First-principles data

Within Stillinger-Weber (force field), Cd2HgTe3 (space group Cmc21) is found to have an excess enthalpy over a mechanical mixture of P63mc HgTe and P63mc CdTe of 0.009 meV per atom.